Computed values

With GGA-PBEsol, we obtain for the band of the Ga-O stretch of O bonded to Ga and Si (one mode per cell) at the reacting site before the step O-H* + O-SiH2(NEt2)* → (O)2SiH2* + HNEt2 (earlier: SiH2(NEt2)2 binds at O-H and loses NEt2 as HNEt2) on amorphous InGaZnO4 surface carrying 6.9 × 10¹⁴ OH/cm² (1.2 nm² supercell) (remark: such values missed their lab check in r2SCAN+rVV10; one small patch, and a learned potential made the glass) a harmonic wavenumber of 566 cm-1.